DFT results

| compound | space group | system | theory | remark | result | observed |
|---|---|---|---|---|---|---|
| triclinic copper tungstate | - | tantalum dopant on a copper site, 1 of 4 replaced | HSE06 hybrid DFT | not the ground state | net spin magnetic moment per cell 0.000 Bohr magnetons; maximum local spin moment 0.000 Bohr magnetons | - |
| Zn2SiO4 | I-42d | Na substituting for Si, 1 in 6 | r²SCAN-L | doubtful: it includes the strain energy of another functional's geometry | substitution energy 10.07 eV | - |
| Au<sub>3</sub>In<sub>4</sub>Sn<sub>2</sub> | I-4m2 | - | r²SCAN+SOC | doubtful | DOS within ~0.4 eV of E<sub>F</sub> 0.343 states/eV per atom | - |
| Ta2BSe2 | - | Te substituting for Se in a sheet, 1 in 14 | HSE06 hybrid DFT | - | DOS within ~0.4 eV of E<sub>F</sub> 0.270 states/eV per atom | - |
| BaCu2Al | P63/mmc | (10-10) surface, 11.1 Å film | optPBE-vdW | - | work function φ 3.09 eV | - |
| VPO5 | - | neutral V vacancy in a sheet, 28-atom cell | DFT-LDA | doubtful | calculated widest gap in the density of states around E<sub>F</sub> 1.038 eV | - |
| Al<sub>4</sub>Zr<sub>2</sub>C<sub>5</sub> | R-3m | mercury dopant on an aluminum site (site 1 of 2), 8.33% Hg substitution | r2SCAN meta-GGA | - | lattice constant a 3.362 Å; cell length c 41.63 Å; mean dopant-site bond length (CN = 4) 2.266 Å; ΔV<sub>atom</sub>/V<sub>atom</sub> 2.787 % | - |
| Zr2TiNi4Sb4 | I-42m | Pb substituting for Sb (site 1 of 2), 1 in 12 | DFT (PBEsol) | - | substitution energy 1.58 eV | - |
| Ta<sub>11</sub>W | Cmmm | - | DFT (PBEsol) | - | lowest zone-centre optic mode frequency (negative when imaginary) 88.07 1/cm | - |
| IrCu<sub>3</sub>(11-20) surface | R-3m | 7.8 Å thin film | HSE06 hybrid DFT | - | work function φ 4.39 eV | - |
| W<sub>2</sub>OF<sub>8</sub> | C2/m | tantalum dopant on a tungsten site, 1 of 6 replaced | HSE06 hybrid DFT | - | calculated widest gap in the density of states around E<sub>F</sub> 4.831 eV; calculated occupied-unoccupied gap 0.000 eV | - |
| Sc<sub>4</sub>InAl<sub>3</sub>N<sub>8</sub> | R3m | - | r2SCAN meta-GGA | - | formation enthalpy -1.53 eV/atom | - |
| LaO<sub>2</sub>(0 1 0) surface | Amm2 | 7.4 Å thin film | r2SCAN meta-GGA | - | surface energy 1.21 J/m² | - |
| vanadium pentoxide | C2/m | nanosheet, layer count 1 | HSE06+D3 | - | cleaving energy 0.33 J/m² | - |
| Sr2MgIr4Ge3 | P-4m2 | Li substituting for Mg, 1 in 4 | r²SCAN+SOC | - | DOS within ~0.4 eV of E<sub>F</sub> 0.367 states/eV per atom | - |
| LiSrSb | P4/nmm | - | HSE06 hybrid DFT | - | second-order elastic constant C<sub>44</sub> 27.61 GPa; Hill-averaged Poisson ratio 0.209; longitudinal sound speed in the polycrystalline material 4.016 km/s; transverse sound velocity v<sub>t</sub> of the polycrystalline aggregate 2.437 km/s; Debye temperature from elastic constants 264.9 K | - |
| Sr2AlNbO6 | Fm-3m | - | mBJ | - | calculated widest gap in the density of states around E<sub>F</sub> 3.826 eV; calculated occupied-unoccupied gap 3.826 eV | - |
| Ca3Cu2Al7 | C2/m | (100) surface, 9.0 Å film | SG4 | - | work function φ 3.46 eV | - |
| NbW(0 0 1) surface | P4/nmm | 19.4 Å thin film | DFT (PBEsol) | - | surface energy 3.20 J/m² | - |
| Hf<sub>3</sub>Si<sub>2</sub>(1 0 1) surface | P4/mbm | 8.0 Å thin film | GAM | - | DOS within ~0.2 eV of E<sub>F</sub> 0.784 states/eV per atom | - |
| ZrTaIr2 | P4/mmm | (110) surface, 4.2 Å film | DFT (PBEsol) | - | surface energy 2.43 J/m² | - |
| Ag<sub>2</sub>HgSiS<sub>3</sub>Te(0 1 0) surface | Cm | 11.9 Å thin film | vdW-DF3-opt1 | - | ionisation energy 5.86 eV | - |
| YNi<sub>4</sub>GaAl<sub>2</sub>(11-20) surface | R-3m | 4.0 Å thin film | HISS | - | work function φ 4.32 eV | - |
| TaRh(0 0 1) surface | P4/nmm | 17.9 Å thin film | PBEsol+SOC | - | calculated E<sub>g</sub> 0.00 eV | bulk TaRh (phase not stated): band gap 0 eV (a metal, no gap) |